Simulation summary

compound	case	theory	remark	Al-O bond distance [Å]	Al-C bond distance [Å]	bond length between adsorbate Al and surface F [Å]	z coordinate relative to the highest non-hydrogen atom of the slab without adsorbate [Å]
2×1-reconstructed Si(100) slab with both atoms of every dimer singly F-terminated	Al atom (bonded to O and 2 C, and to F of the surface) of intact adsorbed AlMe2(OiPr), at a coverage of 0.85/nm²	r2SCAN+rVV10	at best metastable, as a reacted form is lower	1.89	1.94	1.86	1.4